First-principles data

Calculations on MnIn2Se3S [P1, No. 1] with r²SCAN+rVV10 yield a compression modulus of 34 GPa.
Calculations on CsLiZrS3 [Cmcm] with r2SCAN yield a compression modulus of 38 GPa.